[TASK] AsBSi₂ in I-42d, tetragonal, (110) slab, t_film = 3.6 Å: electron affinity = 4.3 eV
[DFT-LDA] In2Ga2AsSb3 in P3m1, (11-20) surface, 6.6 Å film: electron affinity = 4.5 eV